Task: estimate the r²SCAN result for the (211) facet of kesterite Ag2ZnSiS4.
Answer: surface energy 0.5 J/m2

Task: estimate the r²SCAN result for the (10-1) facet of Mg4GaAl3Cr4S16 (P2/m).
Answer: surface energy 1.0 J/m2